With SCAN, we obtain for Bi2FeAlO6 [R3] (+3% uniaxial strain along [0001], other dimensions held) a magnetization M of 0.50 μ_B/atom.

With PBEsol, we obtain for NiPt [R-3m] (+3% shear strain between [0001] and [11-20]) a magnetization M of 0.50 μ_B/atom. In experiments on unstrained NiPt (disordered, Fm-3m), the saturation moment per atom is 0.25 μB (disordered, vibrating sample magnetometer).

Calculations on Co3Ti2YSi3 [Amm2, #38] with PBE yield a magnetization M of 0.00 μ_B/atom.

Calculations on Ni3ZnO4 [R-3m, #166] (-1% biaxial strain parallel to (0001)) with vdW-DF yield a magnetization M of 0.00 μ_B/atom.

Calculations on a two-dimensional (2D) nanosheet of VHfS4 (uniaxial ΔL/L0 = +0.8% along the in-plane direction orthogonal to a shortest lattice vector) with PBEsol yield a magnetization M of 0.17 μ_B/atom.

Calculations on TiRuO4 [Cmmm, #65] with revPBE yield a magnetization M of 0.20 μ_B/atom.

With RPBE, we obtain for FeVO4 [Cmcm] (remark: not the ground state) a magnetization M of 0.83 μ_B/atom.

With r2SCAN+rVV10, we obtain for VMoS2Se2 [P3m1, #156] a magnetization M of 0.16 μ_B/atom.

Calculations on Ni7Pt5Fe4 [P-4m2, #115] with PBEsol yield a magnetization M of 1.17 μ_B/atom.

Calculations on Cu4Ni3 [I4/mmm, #139] (at 16 GPa) with WC yield a magnetization M of 0.10 μ_B/atom.

Calculations on CoRbF4 [Amm2, #38] with r2SCAN yield a magnetization M of 0.22 μ_B/atom.

With r2SCAN, we obtain for Ta2Fe2BaO9 [I4/mmm, #139] a magnetization M of 0.00 μ_B/atom.

Calculations on Ba2Sr2Mn3F14 [P-62m] with PBE+U yield a magnetization M of 0.24 μ_B/atom.

Calculations on FeTiLa2O6 [P4/mmm, #123] with PBEsol yield a magnetization M of 0.31 μ_B/atom.

With PBE, we obtain for SnHfNi2O6 [R3, #146] a magnetization M of 0.40 μ_B/atom.

With PBEsol, we obtain for a two-dimensional (2D) nanosheet of TiMnCl6 (under an in-plane biaxial strain of -2.4%) a magnetization M of 0.62 μ_B/atom.